Simulation summary

Calculations on an isolated system of one neutral boron atom and one neutral lanthanum atom (vs. E_cm, classical scattering on the repulsive part of V(r), lowest state found) with scalar-relativistic Hartree-Fock (remark: not checked against measurements) yield a momentum-transfer cross section at 100 eV of 2.95 Å², a momentum-transfer cross section at 300 eV of 1.61 Å², a momentum-transfer cross section at 1000 eV of 0.734 Å² and a momentum-transfer cross section at 3000 eV of 0.311 Å².

Calculations on the isolated neutral Ga–Ga diatomic system (vs. E_cm, classical scattering on the repulsive part of V(r), lowest state found) with scalar-relativistic PBE0 (remark: not checked against measurements) yield a momentum-transfer cross section at 100 eV of 3.66 Å², a momentum-transfer cross section at 300 eV of 2.33 Å², a momentum-transfer cross section at 1000 eV of 1.27 Å² and a momentum-transfer cross section at 3000 eV of 0.646 Å².

With scalar-relativistic CCSD(T), we obtain for an isolated system of one neutral hydrogen atom and one neutral strontium atom (vs. E_cm, classical scattering on the repulsive part of V(r), lowest state found) (remark: not checked against measurements; less sure, as one determinant describes the pair poorly) a momentum-transfer cross section at 100 eV of 1.12 Å², a momentum-transfer cross section at 300 eV of 0.479 Å², a momentum-transfer cross section at 1000 eV of 0.156 Å² and a momentum-transfer cross section at 3000 eV of 0.0493 Å².

With scalar-relativistic PBE0, we obtain for an isolated system of one neutral chromium atom and one neutral copper atom (vs. E_cm, classical scattering on the repulsive part of V(r), lowest state found) (remark: not checked against measurements) a momentum-transfer cross section at 100 eV of 3.25 Å², a momentum-transfer cross section at 300 eV of 1.97 Å², a momentum-transfer cross section at 1000 eV of 1.05 Å² and a momentum-transfer cross section at 3000 eV of 0.551 Å².

Calculations on an isolated pair of neutral Sr and Au atoms (lowest electronic state found, classical scattering by the repulsive part of the potential, by centre-of-mass energy) with scalar-relativistic LDA (remark: not checked against measurements) yield a momentum-transfer cross section at 100 eV of 5.14 Å², a momentum-transfer cross section at 300 eV of 3.37 Å², a momentum-transfer cross section at 1000 eV of 1.96 Å² and a momentum-transfer cross section at 3000 eV of 1.08 Å².

Calculations on an isolated system of one neutral phosphorus atom and one neutral cadmium atom (vs. E_cm, classical scattering on the repulsive part of V(r), lowest state found) with scalar-relativistic CCSD(T) (remark: not checked against measurements; a point of its curve is missing; less sure, as one determinant describes the pair poorly) yield a momentum-transfer cross section at 1000 eV of 1.23 Å² and a momentum-transfer cross section at 3000 eV of 0.592 Å².

Calculations on an isolated system of one neutral tin atom and one neutral antimony atom (vs. E_cm, classical scattering on the repulsive part of V(r), lowest state found) with scalar-relativistic ωB97M-V (remark: not checked against measurements) yield a momentum-transfer cross section at 100 eV of 5.55 Å², a momentum-transfer cross section at 300 eV of 3.64 Å², a momentum-transfer cross section at 1000 eV of 2.08 Å² and a momentum-transfer cross section at 3000 eV of 1.12 Å².

With scalar-relativistic PBE0, we obtain for an isolated system of one neutral zirconium atom and one neutral ruthenium atom (vs. E_cm, classical scattering on the repulsive part of V(r), lowest state found) (remark: not checked against measurements) a momentum-transfer cross section at 100 eV of 4.35 Å², a momentum-transfer cross section at 300 eV of 2.96 Å², a momentum-transfer cross section at 1000 eV of 1.74 Å² and a momentum-transfer cross section at 3000 eV of 0.915 Å².

With scalar-relativistic PBE0, we obtain for an isolated pair of neutral Re atoms (lowest electronic state found, classical scattering by the repulsive part of the potential, by centre-of-mass energy) (remark: not checked against measurements) a momentum-transfer cross section at 100 eV of 5.03 Å², a momentum-transfer cross section at 300 eV of 3.49 Å², a momentum-transfer cross section at 1000 eV of 2.15 Å² and a momentum-transfer cross section at 3000 eV of 1.28 Å².

With scalar-relativistic CCSD(T), we obtain for an isolated system of one neutral fluorine atom and one neutral krypton atom (vs. E_cm, classical scattering on the repulsive part of V(r), lowest state found) (remark: not checked against measurements) a momentum-transfer cross section at 100 eV of 2.71 Å², a momentum-transfer cross section at 300 eV of 1.64 Å², a momentum-transfer cross section at 1000 eV of 0.794 Å² and a momentum-transfer cross section at 3000 eV of 0.356 Å².

Calculations on an isolated system of one neutral chromium atom and one neutral iron atom (vs. E_cm, classical scattering on the repulsive part of V(r), lowest state found) with scalar-relativistic ωB97M-V (remark: not checked against measurements) yield a momentum-transfer cross section at 100 eV of 2.83 Å², a momentum-transfer cross section at 300 eV of 1.79 Å², a momentum-transfer cross section at 1000 eV of 0.994 Å² and a momentum-transfer cross section at 3000 eV of 0.520 Å².

With scalar-relativistic ωB97M-V, we obtain for an isolated system of one neutral aluminum atom and one neutral ruthenium atom (vs. E_cm, classical scattering on the repulsive part of V(r), lowest state found) (remark: not checked against measurements) a momentum-transfer cross section at 100 eV of 3.59 Å², a momentum-transfer cross section at 300 eV of 2.17 Å², a momentum-transfer cross section at 1000 eV of 1.07 Å² and a momentum-transfer cross section at 3000 eV of 0.514 Å².

With scalar-relativistic MP2, we obtain for an isolated system of one neutral magnesium atom and one neutral osmium atom (vs. E_cm, classical scattering on the repulsive part of V(r), lowest state found) (remark: not checked against measurements) a momentum-transfer cross section at 100 eV of 3.79 Å².

Calculations on an isolated pair of neutral Ag and I atoms (lowest electronic state found, classical scattering by the repulsive part of the potential, by centre-of-mass energy) with scalar-relativistic r2SCAN (remark: not checked against measurements) yield a momentum-transfer cross section at 100 eV of 5.38 Å², a momentum-transfer cross section at 300 eV of 3.57 Å², a momentum-transfer cross section at 1000 eV of 2.03 Å² and a momentum-transfer cross section at 3000 eV of 1.10 Å².

Calculations on an isolated system of one neutral argon atom and one neutral cobalt atom (vs. E_cm, classical scattering on the repulsive part of V(r), lowest state found) with scalar-relativistic PBE0 (remark: not checked against measurements) yield a momentum-transfer cross section at 100 eV of 3.04 Å², a momentum-transfer cross section at 300 eV of 1.79 Å², a momentum-transfer cross section at 1000 eV of 0.957 Å² and a momentum-transfer cross section at 3000 eV of 0.455 Å².

With scalar-relativistic ωB97M-V, we obtain for an isolated system of one neutral ruthenium atom and one neutral lanthanum atom (vs. E_cm, classical scattering on the repulsive part of V(r), lowest state found) (remark: not checked against measurements) a momentum-transfer cross section at 100 eV of 4.94 Å², a momentum-transfer cross section at 300 eV of 3.40 Å², a momentum-transfer cross section at 1000 eV of 1.97 Å² and a momentum-transfer cross section at 3000 eV of 1.08 Å².

Calculations on an isolated system of one neutral boron atom and one neutral iridium atom (vs. E_cm, classical scattering on the repulsive part of V(r), lowest state found) with scalar-relativistic ωB97M-V (remark: not checked against measurements) yield a momentum-transfer cross section at 100 eV of 2.49 Å², a momentum-transfer cross section at 300 eV of 1.50 Å², a momentum-transfer cross section at 1000 eV of 0.730 Å² and a momentum-transfer cross section at 3000 eV of 0.334 Å².

Calculations on an isolated system of one neutral sodium atom and one neutral bromine atom (vs. E_cm, classical scattering on the repulsive part of V(r), lowest state found) with scalar-relativistic PBE0 (remark: not checked against measurements) yield a momentum-transfer cross section at 100 eV of 3.09 Å², a momentum-transfer cross section at 300 eV of 1.78 Å², a momentum-transfer cross section at 1000 eV of 0.880 Å² and a momentum-transfer cross section at 3000 eV of 0.398 Å².

Calculations on an isolated system of one neutral helium atom and one neutral iron atom (vs. E_cm, classical scattering on the repulsive part of V(r), lowest state found) with scalar-relativistic MP2 (remark: not checked against measurements) yield a momentum-transfer cross section at 100 eV of 1.14 Å², a momentum-transfer cross section at 300 eV of 0.552 Å², a momentum-transfer cross section at 1000 eV of 0.221 Å² and a momentum-transfer cross section at 3000 eV of 0.0760 Å².

With scalar-relativistic ωB97M-V, we obtain for an isolated system of one neutral gallium atom and one neutral cesium atom (vs. E_cm, classical scattering on the repulsive part of V(r), lowest state found) (remark: not checked against measurements) a momentum-transfer cross section at 100 eV of 4.96 Å², a momentum-transfer cross section at 300 eV of 3.02 Å², a momentum-transfer cross section at 1000 eV of 1.68 Å² and a momentum-transfer cross section at 3000 eV of 0.878 Å².

With scalar-relativistic PBE0, we obtain for an isolated pair of neutral H and Fe atoms (lowest electronic state found, classical scattering by the repulsive part of the potential, by centre-of-mass energy) (remark: not checked against measurements) a momentum-transfer cross section at 100 eV of 0.744 Å², a momentum-transfer cross section at 300 eV of 0.348 Å², a momentum-transfer cross section at 1000 eV of 0.121 Å² and a momentum-transfer cross section at 3000 eV of 0.0346 Å².

With scalar-relativistic PBE0, we obtain for an isolated system of one neutral iridium atom and one neutral thallium atom (vs. E_cm, classical scattering on the repulsive part of V(r), lowest state found) (remark: not checked against measurements) a momentum-transfer cross section at 100 eV of 5.94 Å², a momentum-transfer cross section at 300 eV of 3.96 Å², a momentum-transfer cross section at 1000 eV of 2.34 Å² and a momentum-transfer cross section at 3000 eV of 1.36 Å².

With scalar-relativistic MP2, we obtain for an isolated pair of neutral Si and As atoms (lowest electronic state found, classical scattering by the repulsive part of the potential, by centre-of-mass energy) (remark: not checked against measurements) a momentum-transfer cross section at 100 eV of 3.29 Å², a momentum-transfer cross section at 300 eV of 1.89 Å², a momentum-transfer cross section at 1000 eV of 0.966 Å² and a momentum-transfer cross section at 3000 eV of 0.447 Å².

Calculations on an isolated system of one neutral nitrogen atom and one neutral hafnium atom (vs. E_cm, classical scattering on the repulsive part of V(r), lowest state found) with scalar-relativistic ωB97M-V (remark: not checked against measurements) yield a momentum-transfer cross section at 100 eV of 2.62 Å², a momentum-transfer cross section at 300 eV of 1.64 Å², a momentum-transfer cross section at 1000 eV of 0.842 Å² and a momentum-transfer cross section at 3000 eV of 0.402 Å².

Calculations on an isolated pair of neutral Fe and Sn atoms (lowest electronic state found, classical scattering by the repulsive part of the potential, by centre-of-mass energy) with scalar-relativistic PBE0 (remark: not checked against measurements) yield a momentum-transfer cross section at 100 eV of 4.44 Å², a momentum-transfer cross section at 300 eV of 2.75 Å², a momentum-transfer cross section at 1000 eV of 1.46 Å² and a momentum-transfer cross section at 3000 eV of 0.778 Å².

With scalar-relativistic MP2, we obtain for an isolated system of one neutral silicon atom and one neutral chromium atom (vs. E_cm, classical scattering on the repulsive part of V(r), lowest state found) (remark: not checked against measurements) a momentum-transfer cross section at 100 eV of 3.01 Å².

Calculations on an isolated system of one neutral helium atom and one neutral mercury atom (vs. E_cm, classical scattering on the repulsive part of V(r), lowest state found) with scalar-relativistic r2SCAN (remark: not checked against measurements) yield a momentum-transfer cross section at 100 eV of 1.86 Å², a momentum-transfer cross section at 300 eV of 0.961 Å², a momentum-transfer cross section at 1000 eV of 0.416 Å² and a momentum-transfer cross section at 3000 eV of 0.166 Å².

With scalar-relativistic LDA, we obtain for an isolated pair of neutral Y and Pt atoms (lowest electronic state found, classical scattering by the repulsive part of the potential, by centre-of-mass energy) (remark: not checked against measurements) a momentum-transfer cross section at 100 eV of 4.88 Å², a momentum-transfer cross section at 300 eV of 3.30 Å², a momentum-transfer cross section at 1000 eV of 1.94 Å² and a momentum-transfer cross section at 3000 eV of 1.08 Å².

Calculations on an isolated system of one neutral barium atom and one neutral thallium atom (vs. E_cm, classical scattering on the repulsive part of V(r), lowest state found) with scalar-relativistic ωB97M-V (remark: not checked against measurements) yield a momentum-transfer cross section at 100 eV of 6.33 Å², a momentum-transfer cross section at 300 eV of 4.06 Å², a momentum-transfer cross section at 1000 eV of 2.36 Å² and a momentum-transfer cross section at 3000 eV of 1.32 Å².

With scalar-relativistic PBE0, we obtain for an isolated pair of neutral Ca and Rb atoms (lowest electronic state found, classical scattering by the repulsive part of the potential, by centre-of-mass energy) (remark: not checked against measurements) a momentum-transfer cross section at 100 eV of 4.51 Å², a momentum-transfer cross section at 300 eV of 2.57 Å², a momentum-transfer cross section at 1000 eV of 1.24 Å² and a momentum-transfer cross section at 3000 eV of 0.595 Å².

Calculations on an isolated pair of neutral Li and Tc atoms (lowest electronic state found, classical scattering by the repulsive part of the potential, by centre-of-mass energy) with scalar-relativistic PBE0 (remark: not checked against measurements) yield a momentum-transfer cross section at 100 eV of 1.92 Å², a momentum-transfer cross section at 300 eV of 1.01 Å², a momentum-transfer cross section at 1000 eV of 0.443 Å² and a momentum-transfer cross section at 3000 eV of 0.170 Å².

With scalar-relativistic MP2, we obtain for the isolated neutral Au–Au diatomic system (vs. E_cm, classical scattering on the repulsive part of V(r), lowest state found) (remark: not checked against measurements) a momentum-transfer cross section at 100 eV of 5.94 Å² and a momentum-transfer cross section at 300 eV of 3.98 Å².